Calculated properties

clean (110) GaP, reaction InCl(g) → InCl* (adsorption of a growth species), slab area 1.25 nm² per cell; HSE06-D3(BJ)//r²SCAN+rVV10 (remark: not checked against measurements); adsorption energy (negative if bound) -1.38 eV
clean Si(001)-(2×1) surface with Ge as the topmost atomic layer, reaction P2(g) → P2* (adsorption of a growth species), periodic surface cell, 2.36 nm²; rev-vdW-DF2//r²SCAN+rVV10 (remark: not checked against measurements); E_ads (negative for exothermic adsorption) -2.05 eV
atomic B on the Si-terminated C54-TiSi2(111) surface, axes a < b < c, 1.5 B atoms/nm², most stable site; RPBE on rescaled rev-vdW-DF2 geometries (remark: the same calculation in rev-vdW-DF2 missed its lab check on pure metals; the clean surface is partly reconstructed); adsorption energy of B relative to gas-phase BH3 − 3/2 H2 (negative = exothermic) -0.49 eV
atomic C on the Co/Si-terminated CoSi(100) surface, 1.3 C atoms/nm², most stable site; r²SCAN+rVV10 on rescaled rev-vdW-DF2 geometries (remark: the same calculation in rev-vdW-DF2 missed its lab check on pure metals; the slab may have a lower magnetic state; the clean slab may be magnetic); energy change for decomposition of gaseous CH4 into adsorbed C and 2 H2(g) (negative if energy is released) 2.89 eV